First-principles data

| formula | symmetry | case | method | energy relative to the unstrained cell [meV/atom] | uniaxial stress, positive in tension [GPa] |
|---|---|---|---|---|---|
| Pb2LaNbO6 | Pmm2 | -2% uniaxial strain along [001] | PBE | 0.782 | -0.676 |